* low-density a-InGaZnO4 model with ρ = 4.75 g·cm⁻³, O atom (neighbours In at 2.01 Å (which has 5 O), In at 2.09 Å (6 O), In at 2.11 Å (6 O)), defect-free, quenched sample 6, 1 eV broadening, energy scale calibrated to ZnO's measured peak: r²SCAN with a full core hole (remark: such values missed their lab check; a learned potential made the glass) onset of the O K-edge absorption (where the cross-section reaches 0.25 Mb) 531.54 eV, centroid of the O K-edge absorption (over 528 to 548 eV) 538.17 eV, peak energy of the O K-edge absorption (1st of 2 peaks) 533.6 eV, peak energy of the O K-edge absorption (2nd of 2 peaks) 537.9 eV